{"compound": "Hg₃TeS₂F₆", "space_group": "#164", "method": "r2SCAN+rVV10", "electric field gradient Vzz at Hg [×10²¹ V/m²]": -63.4, "(Vxx − Vyy)/Vzz at the Hg site": 0.27, "unsigned quadrupole coupling constant (QCC) of Hg [MHz]": 593, "max. NQR freq. (Hg) [MHz]": 300}
{"compound": "AlInAs₂(001) [P4̄m2] [zincblende (100)]/BiOF(001) [P4/nmm] interface", "method": "r2SCAN+rVV10 with HSE06 band edges", "remark": "this method missed its lab check", "conduction-band offset (AlInAs₂ minus BiOF) [eV]": 0.59}